Calculated properties

- diamond cubic Si (Fd-3m), Zn on Si's site, in its lowest form at each charge: HSE06 minimum principal component of the elastic dipole tensor, charge state -1, Fermi level at the valence band maximum (positive for expansion) -3.0 eV, P2 (principal elastic dipole components ordered P1 ≤ P2 ≤ P3, positive = expansive), q = -1, EF = E_VBM 4.2 eV, highest elastic dipole principal value for the defect with charge -1, Fermi level at the top of the valence band (expansion positive) 4.2 eV
- (001)Si/SiO2 structure (model no. 3), model's only Si atom bonded to three O and one H in the amorphous SiO2 in a stack: PBEsol on HSE06 geometries (remark: atoms' shifts narrowly missed their lab check; one small model of the interface; the frozen core made Si's shifts 12% too large in test molecules; includes this model's interface dipole) initial-state Si 2p binding-energy shift (relative to the mean line inside the Si) 1.11 eV
- gas-phase dissociation Cp → C5H4 (SMILES [C]1C=CC=C1) + H, parent molecule: cyclopentadienyl radical: ωB97M-V//ωB97X-D3(BJ) (remark: not checked against measurements) bond cleavage energy at 0 K 4.85 eV
- Ta2AlC (P63/mmc), W diffusing by the vacancy mechanism, occupying the Al lattice site, associated with a missing Al atom: optB86b-vdW on r²SCAN geometries (remark: the same calculation in r2SCAN missed its lab check; diffusion in real samples may be far faster) equilibrium-vacancy diffusion activation energy with μ_Al set to bulk Al 4.29 eV
- α-quartz SiO2(0001) with 9.7 geminal silanols per nm², after replacing 6.3 OH per nm² by F, A = 1.44 nm² per surface cell: r²SCAN+rVV10 mean Bader charge of added F bonded to 1 Si -0.86 e, mean bonded F-Si interatomic distance, added F attached to 1 Si 1.573 Å
- amorphous indium-gallium oxide (1:2 In:Ga), O atom (bonded to 3 Ga; 2.53 Å from the defect) at interstitial H (charge +1; as a hydroxyl; nearest metals Ga at 2.5 Å, Ga at 2.5 Å, Ga at 2.7 Å, Ga at 3.3 Å and Ga at 3.5 Å): HSE06 on r²SCAN geometries (remark: such values missed their lab check; a learned potential made the glass) ¹⁷O QCC (C_Q) 6.06 MHz
- InGaZnO4 with an amorphous structure, O atom (neighbours Zn at 1.90 Å (which has 4 O), Zn at 1.95 Å (3 O), Zn at 2.00 Å (4 O), Zn at 2.09 Å (5 O); 3.51 Å from the defect) at an O vacancy (charge +1; the missing O was bonded to 2 Ga and 1 Zn; nearest metals Ga at 2.3 Å, Zn at 2.7 Å, Ga at 3.2 Å, Ga at 3.3 Å and Zn at 3.5 Å): LAK on r²SCAN geometries (remark: not checked against measurements; a learned potential made the glass; this form is never the stable one in HSE06) isotropic component of the ¹⁷O hyperfine tensor -43.6 MHz, ¹⁷O HFC tensor principal value of least magnitude -31.7 MHz, ¹⁷O hyperfine coupling Ayy (intermediate-magnitude principal value) -31.9 MHz, largest-magnitude principal component of the oxygen-17 hyperfine interaction -67.0 MHz
- gaseous RuCpMe, name: (cyclopentadienyl)(methyl)ruthenium: ωB97M-V//ωB97X-D3(BJ) spin degeneracy of the electronic ground state 1
- TaF4 adsorbed on Si-terminated TaSi2(10-12): r²SCAN+rVV10//rev-vdW-DF2 (remark: the same calculation in rev-vdW-DF2 missed its lab check) adsorption energy (negative values indicate binding) -2.52 eV, formation energy with Ta(s), HF(g) and H2(g) as reference states -5.66 eV
- the gas-phase dissociative electron attachment e⁻ + WCl5(OH) → WCl4(OH)⁻ + Cl: B2GP-PLYP-D3(BJ)//ωB97X-D3(BJ) (remark: not checked against measurements) thermochemical onset at 0 K -0.74 eV
- C6* (chain) → 2 CCC* on Si-terminated NiSi2(111), chain-C6: a chain of bare carbon atoms: harmonic transition-state theory on optB88-vdW//rev-vdW-DF2 (remark: the same calculation in rev-vdW-DF2 missed its lab check on barriers; the surface itself rearranges; a much lower path may exist) log10 of the rate constant of the forward reaction in s⁻¹ at 200 °C -11.7, log10 of the rate constant of the forward reaction in s⁻¹ at 300 °C -7.1, log10 of the rate constant of the forward reaction in s⁻¹ at 400 °C -3.8
- clean GaN (11-20), reaction Sc (adatom) + Ga (top layer) → Sc (top layer) + Ga (adatom) (an adatom's exchange into the top layer), lateral cell area of 1.14 nm²: r²SCAN+rVV10 (remark: not checked against measurements) Ea (relative to an intermediate) 0.18 eV, backward reaction barrier 1.93 eV
- carbon (Fd-3m), O substitutional, charge state +1, 1 unpaired electron, free-carrier scattering neglected, defect concentration 1 × 10²⁰ cm⁻³: HSE06 (partly with r²SCAN force constants) + T-matrix and Boltzmann transport (remark: the same calculation in r2SCAN missed its lab check on dopants that give free carriers; leaves out scattering by the defect's spin or reorientation; from a small supercell, whose images affect the defect strongly) lattice thermal conductivity suppression (1 − κL/κL,0) at 300 K 62 %, 1/κ_defective − 1/κ_pristine at 300 K 0.62 m K/kW
- Pca2_1 Hf0.5Zr0.5O2 (001) slab in vacuum (4 cation layers), bulk P ∥ c, alternating Hf/Zr planes, unpassivated, faces labeled by P as cut: r²SCAN+rVV10 (remark: not checked against measurements; the film left that phase as it relaxed, and what it became depends on the search) cation interlayer distance d_1,2, counted from the positive polar face 2.647 Å, cation interlayer distance d_2,3, counted from the positive polar face 2.663 Å, cation interlayer distance d_3,4, counted from the positive polar face 2.647 Å
- hydroxylated monoclinic ZrO2(-111), with 4.5 bridging OH per nm², reaction O-Zr(NMe2)3* + H2O → O-Zr(NMe2)2(OH)* + HNMe2 (co-reactant's ligand exchange; following O-H* + Zr(NMe2)4 → O-Zr(NMe2)3* + HNMe2; the grafted Zr is bonded to two O of the surface), 1.33 nm² cell: r²SCAN+rVV10 interatomic distance of the newly created Zr-O bond in the reaction product 1.96 Å
- amorphous indium-gallium oxide (1:1 In:Ga), O atom (bonded to 2 In and 2 Ga; to 1 In and 2 Ga without the defect; 2.62 Å from the defect) at interstitial H (charge -1; as a hydroxyl; nearest metals In at 2.4 Å, Ga at 2.5 Å, In at 2.5 Å, In at 2.7 Å and Ga at 3.0 Å): LAK on r²SCAN geometries (remark: such values missed their lab check; a learned potential made the glass; metals trap two of the electrons, and in HSE06 such forms are almost never as stable as charge +1; includes a lasting rearrangement of the glass) ¹⁷O QCC (C_Q) 3.78 MHz
- H2* on Ru(10-15) at an EtCp precoverage of 2.4 nm⁻², lateral cell area: 1.69 nm²: rev-vdW-DF2 (remark: this method missed its lab check on clean surfaces; it may split as it lands) adsorption energy (negative values indicate binding) -0.28 eV
- R3m InGaZnO4 with 25% of the Zn atoms replaced by Hf (3.1×10²¹ cm⁻³), crystal with separate Ga and Zn layers, neutral dopants in a periodic supercell, undoped r2SCAN lattice parameters, without SOC: HSE06 on r²SCAN geometries (remark: this method missed its lab check) rigid-band blue shift of the absorption edge of the undoped host at the same electron density 2.753 eV, electron effective mass from the plasma frequency (undoped host, rigid bands, same n) 0.764 m_0, rigid-band unscreened plasma energy of the pristine host at equal electron density 3.33 eV
- tetragonal MoSi2(110) surface (Mo/Si-terminated) containing one Ga-on-Mo point defect 0.1 Å deep: rev-vdW-DF2 (remark: this method missed its lab check on pure metals) substitution energy of Ga for Mo (Ga referenced to gas-phase GaH3 minus 3/2 H2, Mo to solid Mo) -0.50 eV, impurity segregation energy, E(this site) − E(same site type 4.6 Å deep) -3.04 eV
- HfCo6Ge6 (P6/mmm), r2SCAN-optimized geometry: LAK + Boltzmann transport with a constant mean free path (remark: the same calculation in r2SCAN missed its lab check; so anisotropic that a polycrystal's value can lie far from the mean) effective carrier density derived from the magnitude of the averaged Hall coefficient at 295 K 3.51 ×10²² cm⁻³, μH/λ at 295 K (mean free path λ in nm) 1.12 cm2/V·s
- interstitial fluorine impurity at the [1-10]-axis Σ9 (221) symmetric tilt boundary in RuAl (CsCl prototype), 1.25 at/nm² of solute: LAK + Landauer transport (remark: the same calculation in r2SCAN missed its lab check on pure metals' clean boundaries; may not be converged) ΔRA relative to the clean boundary 0.241 fΩ m², AR 1.14 fΩ m², electron reflection coefficient R (mean) 61.1 %, areal Landauer conductance 0.5353 ×10¹⁵ S/m²
- Ga-substituted polar orthorhombic ZrO2 with Ga on 6.25% of cation sites and 1.56% of the O sites vacant to compensate it, coherently strained (001) film, 0% biaxial, disorder represented by one Zr30Ga2O63 quasirandom cell, single ferroelectric domain, 1-axis long, 3-axis parallel to the fluorite-referenced polarization: r²SCAN+rVV10 clamped-ion e33 0.59 C/m², ionic contribution to the piezoelectric coefficient e33 -1.86 C/m², elastic constant C33 without internal-strain relaxation 431 GPa
- fluorinated anatase TiO2(101) at 10.3 F/nm², reaction Ti* + F* + CH4(g) → Ti(CH3)* + HF(g) at a top Ti atom (originally bonded to 4 O and 2 F), A = 1.16 nm² per surface cell: rev-vdW-DF2//r²SCAN+rVV10 (remark: not checked against measurements; a state may be metastable) ΔE_uptake of the ligand 1.96 eV
- Al/Ir-terminated IrAl(110) with adsorbed cyclo-C(CHCH3)CHCHCHCH: optB88-vdW//rev-vdW-DF2 (remark: the same calculation in rev-vdW-DF2 missed its lab check on binding energies) harmonic-oscillator adsorption free energy at 10 Pa, 200 °C -0.76 eV, harmonic-oscillator adsorption free energy at 10 Pa, 300 °C -0.46 eV, harmonic-oscillator adsorption free energy at 10 Pa, 400 °C -0.17 eV
- clean Ge(001)-(2×1), reaction Si3H8(g) → SiH(SiH3)2* + H* (dissociative adsorption) at neighbouring atoms of two dimers in one row (bare Ge and bare Ge), lateral cell area of 2.56 nm²: RPBE//r²SCAN+rVV10 (remark: not checked against measurements) ΔE_ads before reaction (negative if bound) 0.49 eV, reaction energy from separated reactants to product -0.60 eV
- dissociative electron attachment to gas-phase ReO2Cl yielding ReO2⁻ + Cl: r²SCAN-D4//ωB97X-D3(BJ) (remark: not checked against measurements) thermochemical onset at 0 K 2.52 eV
- copper (Fm-3m), atomic oxygen adsorbed on the (111) surface, unreconstructed vicinal (332), close-packed B-type steps (triangular microfacet), terrace width 11.7 Å, one O per 7.6 Å of step length, O at a step site bound to 2 step-edge and 1 step-foot Cu: PBEsol z − z(unrelaxed step edge) -0.10 Å, signed horizontal distance from the ideal, unrelaxed step edge (downhill positive) 1.19 Å, shortest O-Cu interatomic distance 1.86 Å
- the reaction Cu(hfac)* + H* → Cu* + Hhfac* on Al-terminated θ-CuAl2(001), Hhfac: hexafluoroacetylacetone (enol), hfac: hexafluoroacetylacetonate: RPBE//rev-vdW-DF2 (remark: a lower path, on which other bonds change too, may exist) activation barrier from reactants adsorbed at infinite separation 1.49 eV
- cubic indium arsenide (F-43m), C-on-As substitution, chemical potentials referenced to the elemental phases: HSE06 (remark: not checked against measurements) formation energy for EF in the middle of the band gap 3.62 eV, most stable charge state with the Fermi level at midgap -1 e, formation energy in the -1 charge state with the Fermi level at the valence band maximum 3.84 eV
- bare C54-TiSi2(001), As atom (in AsH2; bonded to 2 H, and to Si and Ti of the surface) of reacted AsH3 (split into AsH2 (on Si and Ti) and H (on Si and Ti)), coverage 0.64 per nm²: PBEsol ΔSCF on r²SCAN+rVV10 geometries (remark: not checked against measurements; the thin slab distorts; the surface is metastable, as it has a lower form; other products may be lower) As 3d5/2 BE shift from As with 3 bonded H neighbors in AsH3 vapor (WF of the adsorbate-free surface added) -3.25 eV
- a-InGaZnO (In:Ga:Zn = 2:3:1), O atom (bonded to 2 Ga and 2 Zn; 2.93 Å from the defect) at interstitial H (charge +1; as a hydroxyl; nearest metals Ga at 2.4 Å, Ga at 2.7 Å, In at 2.7 Å, Zn at 2.8 Å and Ga at 2.9 Å): LAK on r²SCAN geometries (remark: such values missed their lab check; a learned potential made the glass) ¹⁷O QCC (C_Q) -1.84 MHz
- gaseous Zn(iPr)2: PBE0-D3(BJ) molecular dipole moment 0.30 D, highest occupied molecular orbital (HOMO) energy -6.17 eV, calculated HOMO/LUMO gap, ΔEH-L 5.81 eV, vibrational zero-point energy 485.9 kJ/mol, standard entropy S° at 298 K 429 J/(mol K), harmonic IR peak position of the most intense band 3002 1/cm